When RbKPa2Si4O14 (Amm2) is calculated with r2SCAN, the volume per atom is 17.0 Å^3/atom.
When AgBe3S4 (R3m) is calculated with r2SCAN+rVV10, the volume per atom is 15.9 Å^3/atom.
We ran HSE06 on Ba2FeO3 (Immm) and found that its volume per atom is 17.4 Å^3/atom.
When RhRu3Si2Ti2 (Pn-3m) is calculated with r2SCAN, the volume per atom is 13.3 Å^3/atom.